When a slab cut parallel to the (110) plane of PdNi2Zn3 (about 8 Å thick, with Cu for the outermost Ni) is calculated with DFT (PBEsol), the mean distance to the nearest neighbour is 2.486 Å, the height between the outermost atoms is 6.032 Å and the distance from a replaced site to the nearest atom of the rest of the film is 2.443 Å. When strontium substituting for barium (SrBa) in Ba2H3I [P-3m1] (25% Sr) is calculated with hybrid DFT (HSE06), the calculated widest gap near the Fermi level is 3.024 eV and the calculated gap between filled and empty levels is 3.024 eV.